First-principles data

Calculations on monoclinic GaCoO3 (No. 12) with r2SCAN yield a volume of 9.7 A^3/atom.
Calculations on tetragonal VTaO4 (No. 88) with r²SCAN+U yield a magnetic moment per atom of 0.33 Bohr magnetons per atom.
With r2SCAN, we obtain for hexagonal AlGaY (No. 187) (spin-orbit: if heavy) a r2SCAN square-wire resistivity ρ (w = 8 nm, T = 300 K, any SOC correction included) of 32.1 micro-ohm cm.
With r2SCAN, we obtain for the (101) surface of MgGa2SiN4 (I-42m) a surface formation energy of 2.61 J/m^2.
Calculations on cubic Sc2Ge2O7 (No. 227) (gap: G0W0) with the Bethe-Salpeter equation (on r²SCAN's bands) yield a lowest singlet exciton binding energy from the Bethe–Salpeter equation of 0.898 eV, a splitting between the lowest singlet and the lowest bright exciton of 161 meV, an energy difference ΔE between the first non-dark singlet state and the lowest singlet state of 161 meV, a total oscillator strength f_tot of the first bright exciton of 0.49 per nm³, a f_osc (first bright exciton, optimal polarization) of 0.5 per nm³ and an exciton singlet–triplet splitting of 21.8 meV.
Calculations on tetragonal Ti3N5 (No. 123) with PBEsol yield an E_form of -1.34 eV per atom.
Calculations on trigonal Mg2CaP2 (No. 164) with HSE06 yield a calculated bandgap energy of 2.09 eV.
With HSE06, we obtain for orthorhombic MoO2F2 (No. 42) a calculated minimum direct energy gap of 5.50 eV and a calculated E_g^SOC of 4.31 eV.
With r2SCAN, we obtain for a (102) slab of tetragonal Cu4TlTeSe2 (No. 123) a surface formation energy of 0.26 J/m^2.
Calculations on orthorhombic TaSn3O8 (No. 71) (wavelength: 633, thickness: 10) with r²SCAN, for the best-conducting or the mean polarisation (remark: above a zero of ε1 at 0.31 eV that is too damped to count) yield an energy of the lowest-lying plasmon mode for the most conducting or the mean polarization of 16.46 eV.
Calculations on monoclinic Na3BSe3 (No. 14) with HSE06 yield a calculated bandgap energy of 3.27 eV.
With r²SCAN, from the optical spectrum, we obtain for trigonal Sc6Sb2SeBr6 (No. 162) a free-carrier plasma energy of 2.31 eV.
With optB86b-vdW, we obtain for cubic SF7B (No. 196) a magnetic moment per atom of 0.00 Bohr magnetons per atom.
With r²SCAN+rVV10, we obtain for rhombohedral Ta3Ti2 (No. 166) a magnetic moment per atom of 0.00 Bohr magnetons per atom.
Calculations on orthorhombic SrCsAsSe4 (No. 19) (temperature: 300) with Boltzmann equation in r²SCAN+rVV10 yield an orientation-averaged phonon thermal conductivity at 300 K from r²SCAN Boltzmann transport calculations of 0.37 W/m·K, a smallest principal value of the lattice thermal conductivity tensor at 300 K from the Boltzmann transport equation with r²SCAN of 0.25 W/m·K, an anisotropy factor κ_lat(max)/κ_lat(min) at T = 300 K from the BTE with the r2SCAN meta-GGA of 2.08, a mode-averaged phonon linewidth normalized by frequency at 300 K in r2SCAN with van der Waals corrections of 4.6 % and a relative coherence contribution to the lattice thermal conductivity at 300 K (dispersion-corrected r2SCAN) of 36 %.
Calculations on tetragonal BeZnSi2N4 (No. 82) (temperature: 300, grain: 20) with Boltzmann equation in r²SCAN yield an orientation-averaged phonon thermal conductivity at 300 K from r²SCAN Boltzmann transport calculations of 53.20 W/m·K, a smallest principal value of the lattice thermal conductivity tensor at 300 K from the Boltzmann transport equation with r²SCAN of 49.81 W/m·K, an anisotropy factor κ_lat(max)/κ_lat(min) at T = 300 K from the BTE with the r2SCAN meta-GGA of 1.20, an average phonon linewidth-to-frequency ratio at 300 K from the Boltzmann transport equation with r2SCAN of 0.36 %, a fraction of the phonon thermal conductivity carried by interband tunneling at 300 K (r2SCAN BTE) of 0.22 % and an isotropically averaged lattice contribution to the thermal conductivity for a crystallite size of 20 nm at 300 K (DFT, r2SCAN) of 9.5 W/m·K.